Computed values

formula, method, remark, result
a-Ge0.05As0.08Se0.87, r2SCAN with HSE06's shift, a learned potential made the glass, RI at 1550 nm 2.632
a-Y0.59Si0.41O1.705, r2SCAN+rVV10, a learned potential made the glass, volumetric mass density 4.232 g/cm3; Young's modulus of elasticity 106 GPa; mean cation coordination number 5.56; avg. bond length 2.116 angstrom; formation energy per atom -3.52 eV per atom
a-Ge0.05Sb0.22Te0.73, r2SCAN with HSE06's shift, a learned potential made the glass, RI at 1550 nm 5.041
a-Hf0.56Si0.44O2, r2SCAN with HSE06's shift, a learned potential made the glass, calculated optical band gap E_g from the Tauc plot 5.88 eV; RI at 633 nm 1.802